| formula | symmetry | case | method | remark | result |
|---|---|---|---|---|---|
| MnHfBr₆ | P3̄1c | temp. 300 K | r²SCAN+U+rVV10 | - | median group velocity of heat-carrying phonons along the direction of highest thermal conductivity 1.1 km/s; median τ_ph (heat carriers, highest-κ direction) 8.9 ps |
| dicalcium aluminate | Ima2 | - | r2SCAN | signs depend on the cell's orientation | e15 coefficient -0.42 C/m2; e24 coefficient -0.06 C/m2; e31 coefficient -0.59 C/m2; e32 coefficient -0.22 C/m2; e33 coefficient 0.31 C/m2 |
| Y₂BeO₄ | Pnma | - | r2SCAN | - | vib. free energy (50 K) 75 meV per atom; vib. free energy (100 K) 73 meV per atom; vib. free energy (200 K) 66 meV per atom; vib. free energy (298 K) 51 meV per atom; vib. free energy (600 K) -28 meV per atom; vib. free energy (1000 K) -188 meV per atom |
| CaAs₂O₆ | P6₃/mcm | temp. 600 K | r2SCAN | - | a-axis lattice thermal conductivity of a single 100 nm grain 8.1 W/mK; κ_L along b in a single 100 nm grain 8.1 W/mK; grain-interior phonon thermal conductivity parallel to c at 100 nm grain size 3.1 W/mK |